DFT results

When a Sc substitutional on Ta (ScTa) in rhombohedral Ta3W2Mo3 [R-3m, #166] (1-in-12 replacement) is calculated with r2SCAN meta-GGA, the density of states within about 0.4 eV of the Fermi level is 0.638 states/eV per atom.
Experimentally, Fe3O4 (Fd-3m) has an ordered moment of 4 μB (powder, for Fe, 298 K, A (tetrahedral) site, room temperature uncertain). When magnetite (iron(II,III) oxide) is calculated with HSEsol, the density of states within about 0.4 eV of the Fermi level is 0.213 states/eV per atom, the spin polarisation near the Fermi level is -100 % and the largest spin moment on one atom is 4.000 μB.
We ran LAK on hexagonal Zr2MoB6 [P6/mmm, #191] and found that its density of states within about 0.4 eV of the Fermi level is 0.319 states/eV per atom.
We ran HISS on Zr substituting for La in LaFe [R-3m] (1 in 14) and found that its density of states within about 0.4 eV of the Fermi level is 0.647 states/eV per atom, its spin polarisation near the Fermi level is -10.35 %, its net spin moment of the cell is 27.18 μB and its largest spin moment on one atom is 2.829 μB.
We ran r²SCAN+SOC on a neutral Ca self-interstitial (Ca_i) in monoclinic ordered Ba0.5Ca0.5N2 [C2, #5] (24-atom simulation cell) and found that its density of states within about 0.4 eV of the Fermi level is 0.505 states/eV per atom.
When rhombohedral PtPd3Ga4 [R3, #146] is calculated with HSE12s, the density of states within about 0.4 eV of the Fermi level is 0.218 states/eV per atom.
We ran HISS on monoclinic TaRh2 [C2/m, #12] and found that its density of states within about 0.4 eV of the Fermi level is 0.541 states/eV per atom.
We ran HSE06 hybrid DFT on a Si substitutional on Sb (SiSb) in tetragonal Sc2Ti2BiSb [I4mm, #107] (1-in-5 replacement) and found that its density of states within about 0.4 eV of the Fermi level is 0.829 states/eV per atom.